tetragonal B4SbAs2P (P-42m) by PET-OMat-S (machine-learned potential) -> bulk modulus 122 GPa
ZrGeTe (P4/nmm), +2.4% uniaxial strain along [001], other dimensions held by PBE+D3(BJ) -> lowest optical phonon at the zone centre (negative if imaginary) 94.40 cm⁻¹